Simulation summary

Q: What does DFT (r2SCAN) give for a Ga atom (neighbours O at 1.79, 1.85, 1.86 and 1.99 Å; nearest metal Ga at 2.84 Å; 2.8 Å from the defect) at an O vacancy (charge +2; the missing O was bonded to 3 Ga; nearest metals Ga at 1.8 Å, Ga at 2.1 Å, Ga at 2.8 Å, In at 3.1 Å and Ga at 3.5 Å) in amorphous indium gallium oxide with an atomic In:Ga ratio of 1:2 (remark: not checked against measurements; a learned potential made the glass; without the cell's charged background, about 0.2 eV higher per unit of positive charge; with the core hole its sign may differ)?
A: The initial-state Ga 1s binding-energy shift (relative to its element's mean in the defect-free film) is 0.06 eV and the initial-state Ga 1s binding-energy shift (relative to the same atom without the defect) is 0.34 eV.

Q: What does ωB97M-V//ωB97X-D3(BJ) give for the gas-phase dissociative electron attachment e⁻ + SeMe(OSiMe3) → SeMe + OSiMe3⁻ (remark: not checked against measurements)?
A: The thermochemical threshold energy at 0 K is -0.14 eV.

Task: estimate the r2SCAN-D4//ωB97X-D3(BJ) result for the gas-phase dissociative ionization e⁻ + YEt2(NH2) → YEt2 + NH2⁺ + 2 e⁻ (remark: not checked against measurements).
Answer: thermochemical threshold energy at 0 K 15.16 eV

Task: estimate the DFT (r2SCAN) result for N migration along the Σ9 (221)[11̄0] symmetrical tilt grain boundary in fcc Rh (remark: this method missed its lab check).
Answer: activation energy including any defect formation (along [1-10]) 0.67 eV, activation energy including any defect formation (along [11-4]) 1.54 eV, activation energy in the easiest direction minus the bulk's -0.56 eV and activation energy in the easiest direction minus the bulk's, plus the segregation energy -1.65 eV

Q: What does DD-PBE0 on HSE06 geometries give for the lanthanum-vacancy pair (La_Hf–Va_O) in ordered Hf₀.₅Zr₀.₅O₂ (Pc, no. 7) (polar orthorhombic phase, Hf and Zr in alternate (001) planes, charge +2, spin 1/2, on the O site with 2 Hf and 1 Zr at a mean 2.11 Å, about C1 symmetry, nucleus: O with 1 Hf at 2.01 Å, 1 Zr at 2.15 Å and 1 La at 2.46 Å, 2.33 Å from the atom with the most spin) (remark: the defect's images may have set the spin's place)?
A: The isotropic ¹⁷O hyperfine coupling a is -37.4 MHz, the axial ¹⁷O hyperfine coupling b (A∥ = a + 2b) is -50.8 MHz, the quadrupole coupling eQVzz/h of ¹⁷O is -5.04 MHz and the net spin on the atom (in its Voronoi cell) is 0.312 electrons.

Q: What does r2SCAN ΔSCF on r2SCAN+rVV10 geometries give for an N atom (in C4H13N2Si; bonded to 2 C and Si, and to Ge of the surface) of the adsorbed product of the step SiH(NMe2)3 → SiH(NMe2)2* + NMe2* on p(2×2) asymmetric-dimer reconstruction of clean Ge(100) (adsorbed at a surface density of 0.78 × 10¹⁴ per cm²) (remark: not checked against measurements; the product may have lower forms)?
A: The core-level N 1s binding-energy shift (relative to N bonded to 2 C and Si in gaseous SiH(NMe2)3) is 0.67 eV, the initial-state part of the N 1s shift (relative to N bonded to 2 C and Si in gaseous SiH(NMe2)3) is 3.07 eV and the final-state (screening) part of the N 1s shift (relative to N bonded to 2 C and Si in gaseous SiH(NMe2)3) is -2.40 eV.

Task: estimate the PBEsol ΔSCF on r2SCAN+rVV10 geometries result for an N atom (in C7H11HfN; bonded to 2 C and Hf, and to Hf of the surface) of the adsorbed product of the step O-H* + O-Hf(C5H5)(NMe2)2* → (O)2Hf(C5H5)(NMe2)* + HNMe2 (earlier: HfCp(NMe2)3 binds at O-H and loses NMe2 as HNMe2) on non-crystalline HfO₂ carrying 6.7 OH per nm² of surface (adsorbed at a surface density of 0.84 × 10¹⁴ per cm²) (remark: not checked against measurements; one small patch, and a learned potential made the glass; the product may have lower forms).
Answer: core-level N 1s binding-energy shift (relative to N bonded to 2 C and Hf in gaseous HfCp(NMe2)3, a mean over 3 such atoms) -0.47 eV

Task: estimate the result of a mean-field microkinetic model on optB88-vdW//rev-vdW-DF2 (worse than guessing on published processes) for three-step thermal Ni ALD (Ni(acac)2 → O₂ → NH₃) on Ni(111) (doses: 10 Pa for 2 s then 100 Pa for 10 s then 100 Pa for 10 s, with 5 s purges, acac: acetylacetonate) (remark: this model missed its lab check; the model has no sink for the precursor's carbon, so any that stays limits growth; saturation is unsure, as dense layers rebuild the surface).
Answer: lowest temperature of the ALD window (scanned from 50 to 400 °C) 175 °C

Q: What does rev-vdW-DF2 give for solid W(C5H8N2)(CO)5 (C5H8N2 has SMILES Cn1[c-][n+](C)cc1) (molecular crystal, space group Cc, 4 formula units per primitive cell, hypothetical packing copied from the Cr analogue) (remark: this method missed its lab check on differences between like compounds; this functional's sublimation energies depend on the pseudopotentials)?
A: The static sublimation energy (no vibrations) is 113.7 kJ/mol, the sublimation enthalpy at 298 K is 108.4 kJ/mol, the energy to separate the crystal into unrelaxed molecules is 116.9 kJ/mol and the energy change of a free molecule on relaxing from its shape in the crystal is -3.1 kJ/mol.

Q: What does DD-PBE0 on HSE06 geometries give for osmium replacing silicon (Os_Si) in beta-Si₃N₄ (charge -1, spin 1/2, about Cs symmetry, nucleus: Si with 4 N at 1.67 to 1.73 Å, 3.15 Å from the atom with the most spin)?
A: The net spin on the atom (in its Voronoi cell) is 0.007 electrons.

Task: estimate the hybrid DFT (HSE06) result for ruthenium replacing titanium (Ru_Ti) in rutile TiO₂ (P4₂/mnm, no. 136) (charge -1, spin 1/2, about D2h symmetry, nucleus: O with 3 Ti at 1.93 to 2.01 Å, 4.08 Å from the atom with the most spin, mean of 8 alike).
Answer: isotropic ¹⁷O hyperfine coupling a -0.32 MHz, axial ¹⁷O hyperfine coupling b (A∥ = a + 2b) -0.34 MHz, quadrupole coupling eQVzz/h of ¹⁷O 1.74 MHz, field-gradient asymmetry η 0.85, net spin on the atom (in its Voronoi cell) 0.001 electrons and net p spin on the atom (in its PAW sphere) 0.001 electrons

Task: estimate the r2SCAN+rVV10 + spin-orbit coupling result for CH on Se's site in free-standing monolayer 1T-ZrSe2 (remark: depends on the cell's size; one charge is never the lowest in HSE06 (negative U); such values missed their lab check).
Answer: transition level above valence band (+1/0) -0.49 eV, transition level below conduction band (+1/0) 1.18 eV and transition level relative to the vacuum level (+1/0) -6.33 eV

Task: estimate the HSE06 on r2SCAN geometries result for a Ga atom (bonded to 4 O; 3.75 Å from the defect) at an O vacancy holding two H (charge +2; as one H on metal and a hydroxyl; the missing O was bonded to 3 Ga; nearest metals Ga at 1.8 Å, Ga at 1.8 Å, Ga at 2.5 Å, Ga at 3.3 Å and Ga at 3.4 Å) in amorphous gallium zinc oxide with an atomic Ga:Zn ratio of 5:1 (remark: such values missed their lab check; a learned potential made the glass).
Answer: quadrupole coupling C_Q of ⁷¹Ga 13.6 MHz

Task: estimate the LAK on r2SCAN geometries result for a Zn atom (bonded to 4 O; 3.33 Å from the defect) at an O vacancy (charge +2; the missing O was bonded to 1 Ga and 2 Zn; nearest metals Zn at 1.9 Å, Ga at 2.4 Å, Zn at 2.4 Å, Ga at 2.7 Å and Zn at 2.8 Å) in amorphous Ga-Zn oxide (Ga:Zn = 1:1) (remark: such values missed their lab check; a learned potential made the glass).
Answer: quadrupole coupling C_Q of ⁶⁷Zn 18.1 MHz

Task: estimate the r2SCAN+rVV10 on rescaled r2SCAN geometries result for a nitrogen interstitial (Nᵢ) in Mo₂C (Pbcn, no. 60) (kick-out configuration with N on the C site, in equilibrium with 1 bar NH₃ and 1 bar H₂, provided no compound precipitates) (remark: not checked against measurements; the lowest interstitial has a host atom off its site, which may take a high barrier to reach; in the undisturbed crystal it would dissolve less, bind to vacancies more strongly and perhaps move faster).
Answer: log10 of the solubility in N atoms per host atom (100 °C) -14.5, log10 of the solubility in N atoms per host atom (400 °C) -7.5 and log10 of the solubility in N atoms per host atom (800 °C) -4.0

Q: What does LAK on r2SCAN geometries give for an O atom (bonded to 1 In and 2 Ga; to 2 In and 2 Ga without the defect; 2.55 Å from the defect) at interstitial H (charge -1; as a hydroxyl; nearest metals In at 2.5 Å, Ga at 2.6 Å, Ga at 2.6 Å, In at 3.0 Å and Ga at 3.2 Å) in amorphous indium gallium oxide with an atomic In:Ga ratio of 1:5 (remark: such values missed their lab check; a learned potential made the glass; metals trap two of the electrons, and in HSE06 such forms are almost never as stable as charge +1)?
A: The quadrupole coupling C_Q of ¹⁷O is 3.89 MHz.

Task: estimate the ωB97X-D3(BJ) result for gaseous TiH2Br2.
Answer: dipole moment 0.24 D

Q: What does RPBE on r2SCAN geometries give for rhenium replacing scandium (Re_Sc) in Al₃Sc (Pm3̄m, no. 221) (remark: not checked against measurements)?
A: The solution energy (against bulk Re and bulk Sc) is 2.42 eV.

Task: estimate the hybrid DFT (HSE06) result for an O vacancy decorated with 2 F atoms in the interfacial region of Si₄O₅N₂ on Si(001) (Si side of interface 2, d = 0.6 Å) (remark: one site in one model; shallow levels aren't counted).
Answer: stable charge across the gap of Si 0.00 e

Task: estimate the r2SCAN+rVV10 result for brittle cleavage parallel to the (0001) crystallographic plane of MoSe₂ (P6₃/mmc, no. 194) (2H polytype, cleavage across the 3.24 Å gap between adjacent Se planes) (remark: on a k-mesh that may miss the band edges).
Answer: calculated band gap (at a rigid opening of 1.05 Å) 1.07 eV, calculated band gap (at a rigid opening of 1.4 Å) 1.08 eV, calculated band gap (at a rigid opening of 1.9 Å) 1.08 eV, calculated band gap (at a rigid opening of 2.6 Å) 1.09 eV and calculated band gap (at a rigid opening of 3.6 Å) 1.10 eV

Task: estimate the r2SCAN+rVV10 result for vacancy-compensated Tm-doped Pca2₁ Hf₀.₅Zr₀.₅O₂, Tm on 12.5% of cation sites and vacancies on 3.12% of O sites (stress-free, Hf₁₄Zr₁₄Tm₄O₆₂ SQS supercell, one configuration) (remark: not checked against measurements).
Answer: Hill bulk modulus 213 GPa and Hill shear modulus 92 GPa

Task: estimate the DD-r2SCAN result for the nitrogen-hydrogen pair (N_O–Hᵢ) in InGaZnO₄ (P2/m, no. 10) (ordered cation arrangement, at the O site with 2 Ga and 2 Zn nearest neighbours, mean distance 2.03 Å, net magnetization 1 μB in charge state +1 and 0 μB in charge state 0, metastable structure in charge state 0) (remark: one charge is never the lowest (negative U); the pair isn't bound at some charges; such values missed their lab check).
Answer: emission width at 0 K (electron capture at charge +1) 0.44 eV and emission width at 0 K (hole capture at charge 0) 0.41 eV

Q: What does r2SCAN on HSE06 geometries give for the nitrogen-nitrogen pair (N_O–N_O) in A-La₂O₃ (charge +2, spin 1, on the O site with 6 La at a mean 2.73 Å and the O site with 4 La at a mean 2.39 Å, about Cs symmetry, nucleus: O with 6 La at 2.61 to 2.88 Å, 4.11 Å from the atom with the most spin, mean of 2 alike) (remark: in a test radical the isotropic part was over 25% off the all-electron value)?
A: The isotropic ¹⁷O hyperfine coupling a is -1.02 MHz and the axial ¹⁷O hyperfine coupling b (A∥ = a + 2b) is -0.71 MHz.

Task: estimate the optB88-vdW//rev-vdW-DF2 result for the reaction NH* + O* → OH* + N* on Al/Cu-terminated θ-CuAl2(101) (remark: not checked against measurements; the surface itself rearranges).
Answer: reaction energy (each species adsorbed separately) 0.76 eV

Task: estimate the CCSD(T)//ωB97X-D3(BJ) result for the gas-phase proton-transfer reaction Ta(CH₃)₃Cl₂ + HI → Ta(CH₃)₂Cl₂I + CH₄ (remark: the same calculation in ωB97M-V missed its lab check on transition metals' reaction enthalpies).
Answer: reaction enthalpy at 298 K -144.1 kJ/mol

Task: estimate the LC-ωPBE-D3(BJ)/SMD//B3LYP-D4 result for HF attack on a Si(OH)₂F-OSiH₃ cluster representing SiO₂ with Si–O bond rupture in aqueous medium (A-type (associative) path, +1 explicit H2O, 1 M etchant) (remark: this method missed its lab check; the change with temperature is unreliable).
Answer: log10 of the Eyring rate per bond in s⁻¹ (80 °C, 1 mol/L of etchant) 2.5

Task: estimate the HSE06-D3(BJ)//r2SCAN+rVV10 result for the reaction N2H4(g) → N2H3* + H* (dissociative adsorption; N2H3 goes to the In rest atom and H to the In adatom) at an adatom and the nearest rest atom (bare In and bare In) on clean InN(0001)-(2×2) with In adatoms (A = 1.30 nm² per surface cell) (remark: not checked against measurements; a structure isn't fully relaxed; its electronic state is in doubt; the surface has already gained unpaired spins).
Answer: adsorption energy before reaction (negative if bound) -1.67 eV

Task: estimate the rev-vdW-DF2//r2SCAN+rVV10 result for the reaction O-GaEt2* + OH → O-GaEt(OH)* + Et (ligand's substitution by a radical; following O-H* + GaEt3 → O-GaEt2* + C2H6; the grafted Ga is bonded to one O and one OH of the surface) on hydroxylated β-Ga₂O₃(010) surface (5.8 terminal OH nm⁻², 5.8 bridging OH nm⁻²) (A = 1.37 nm² per surface cell) (remark: not checked against measurements).
Answer: reaction energy (from the separated reactants to the separated products) -1.99 eV, reaction energy (from the separated reactants to the separated products, at the best site found) -2.47 eV, reaction energy (from the separated reactants to the adsorbed products, before desorption) -2.33 eV and desorption energy of the gaseous product 0.34 eV

Task: estimate the HSE06 on r2SCAN geometries result for an O atom (bonded to 3 Zn; 3.92 Å from the defect) at interstitial H (charge -1; as a hydroxyl; nearest metals Zn at 2.4 Å, Ga at 2.6 Å, Zn at 2.6 Å, Ga at 2.7 Å and Zn at 2.8 Å) in amorphous In-Ga-Zn-O (In:Ga:Zn = 1:1:4) (remark: such values missed their lab check; a learned potential made the glass; the structure isn't a minimum in HSE06; it may ionize in a larger cell; metals trap two of the electrons, and in HSE06 such forms are almost never as stable as charge +1; includes a lasting rearrangement of the glass).
Answer: quadrupole coupling C_Q of ¹⁷O 4.68 MHz

Q: What does HSE06 on r2SCAN geometries give for an O atom (bonded to 1 In and 2 Ga; 3.06 Å from the defect) at an O vacancy holding one H (charge +1; as H on metal; the missing O was bonded to 2 In and 2 Ga; nearest metals Ga at 2.0 Å, In at 2.0 Å, In at 2.2 Å, Ga at 2.5 Å and Ga at 3.7 Å) in amorphous In-Ga oxide (In:Ga = 2:1) (remark: such values missed their lab check; a learned potential made the glass)?
A: The quadrupole coupling C_Q of ¹⁷O is 4.15 MHz.

Q: What does B2GP-PLYP-D3(BJ)//ωB97X-D3(BJ) give for the gas-phase ion-pair formation e⁻ + SnH(NMe2)2 → SnH(NMe2)⁻ + NMe2⁺ (rearranged) + e⁻ (remark: not checked against measurements)?
A: The thermochemical threshold energy at 0 K is 6.18 eV.

Task: estimate the rev-vdW-DF2 result for the elementary step SiH₃CH₃* → SiH₂CH₃* + H* on NiSi(111) (Ni/Si termination, CO precoverage 8.6 nm⁻²) (in-plane cell area 1.16 nm²) (remark: not checked against measurements; the surface itself rearranges; the layer rearranges into a higher form than its reference, and a lower one may exist).
Answer: reaction energy (each species adsorbed separately) -0.27 eV